At the WC level, Ga4Al3BN4As4 in P3m1 (remark: doubtful: it includes the strain energy of another functional's geometry) shows a formation energy referenced to the P3m1 phases of GaAlNAs and GaBNAs of 33.90 meV/atom.